{"compound": "Ba2Mg2AsPO", "space_group": "Cmcm", "method": "M06-SX", "remark": "doubtful: it includes the strain energy of another functional's geometry", "Ba2Mg2As2O–Ba2Mg2P2O mixing energy (I4/mmm endmembers as reference) [meV/atom]": 2.764}